r2SCAN+rVV10 run on Ag2 Ba1 S2 Se2 Sn1 (10-1) (space group C2, monoclinic), SeS-terminated, with Ag beneath finished: outer atoms move out from slab middle (S) = -0.02 Å, outer atoms move out from slab middle (Se) = 0.06 Å
HSE run on wurtzite GaN (space group P63mc), Mg on Ga's site next to interstitial Li finished: binding energy (positive if they attract) (Mg_Ga(-1) + Li_i(+1) → Mg_Ga–Li_i(0)) = 0.60 eV
r2SCAN+rVV10 run on Ga2 Mn1 Se4 (101) (space group P-42m, tetragonal), terminated by a half-occupied layer of GaSe2, with Se beneath finished: surface energy = 0.71 J/m²
r²SCAN run on B4 Ce2 Ni5 (001) (space group C2/m, monoclinic), terminated by a half-occupied layer of Ni, with Ce beneath finished: tensile surface stress averaged over directions = 1.9 N/m